DFT results

[HSE06] oxygen interstitial in an orthorhombic Hf0.5Zr0.5O2 capacitor with W(001) electrodes, 1.6 angstrom from the electrode's outer atomic plane at interface no. 2, 7.5×10¹³ per square centimetre (remark: one site in one model; only its sign was checked against measurements): ΔΦ_B,n (> 0 when the effective work function increases) = 0.01 eV
[LAK] interstitial O in a stack of amorphous Ta2O5 sandwiched between TiN(001) electrodes, 1.9 angstrom from the electrode's outer atomic plane at interface no. 2, 8.6×10¹³ per square centimetre (remark: one site in one model; the oxide holds a little charge at the Fermi level; only its sign was checked against measurements): ΔΦ_B,n (> 0 when the effective work function increases) = 0.07 eV
[LAK] O vacancy in an m-HfO2(010) stack contacted on both sides by TiN(001) electrodes, 2.2 Å from the outermost electrode layer at interface 2, site with 4 Hf + 1 Ti nearest neighbours, areal density 9.4×10¹³ cm⁻² (remark: one site in one model; only its sign was checked against measurements): ΔΦ_B,n (> 0 when the effective work function increases) = 0.05 eV
[LAK] F on O's site in a stack of amorphous SiO2 between TaN(001) electrodes with 4.0 more O per nm², 2.5 Å from the outermost electrode layer at interface 1, site with 1 Si + 1 Ta nearest neighbours, areal density 8.0×10¹³ cm⁻² (remark: one site in one model; only its sign was checked against measurements): ΔΦ_B,n (> 0 when the effective work function increases) = -0.33 eV